Computed values

With r2SCAN+rVV10 on rescaled r2SCAN geometries, we obtain for bromine trapped by the aluminum vacancy in CuAl2 (I4/mcm, no. 140) (Br next to 6 Al and 4 Cu) (remark: not checked against measurements; the small cell strains the interstitial, raising its energy) a vacancy trapping energy of interstitial bromine neglecting zero-point energy (positive when trapping is favorable) of 2.10 eV and a Br–vacancy binding energy (relative to interstitial Br, positive for attraction, with r2SCAN ZPE correction) of 2.11 eV.